monoclinic antimony tribromide (SbBr3) (space group C2/m), free-standing 2D crystal, 1 layer by HSE06@PBE -> computed band gap 3.21 eV
tetragonal YNi2Si2(100) (space group I4/mmm), 7.9 Å film by DFT (PBEsol) -> computed band gap 0.00 eV
MoReS4 (space group Pm), sheet, 3 layers by WC -> computed band gap 0.00 eV
L12 Fe3Ni(111), 10.0 Å film by DFT (PBEsol) -> computed band gap 0.00 eV
tetragonal Rb4SrMgZn2F12 (space group I4/mmm) by revPBE+D3(BJ) -> computed band gap 4.96 eV
orthorhombic MgCdZn2O4(010) (space group Amm2), 12.0 Å film by PBE+D3(BJ) -> computed band gap 0.00 eV
orthorhombic Si3GeSn2(100) (space group Imm2), 6.2 Å film, hydrogen-capped by hybrid DFT (HSE06) -> computed band gap 1.59 eV
monoclinic ordered In0.75Al0.25N (space group Pm) by HSE06@PBE -> computed band gap 1.22 eV
CdAs2O6 (space group P-31m), (11-20) surface, 9.8 Å film by DFT (PBEsol) -> computed band gap 1.50 eV
tetragonal ordered Sc0.5Al0.5N(110) (space group P4/mmm), 4.3 Å film by HSEsol -> computed band gap 2.11 eV
orthorhombic HfPtGe2 (space group Pmn2_1) by DFT-LDA -> computed band gap 0.00 eV
GeSb2Te4 (space group R3m), sheet, 2 layers by hybrid DFT (HSE06) (remark: doubtful: the gap is so narrow that the bands may be crossed or inverted) -> computed band gap 0.13 eV